First-principles data

O$_{2}$ on the wurtzite ZnO (10$\bar{1}$0) surface, bare, intact molecule, surface coverage 0.75 nm^-2 by r²SCAN+rVV10 => shortest bond from adsorbate O to surface Zn 2.40 angstrom, largest adsorption-induced change in O-O bond length 0.003 angstrom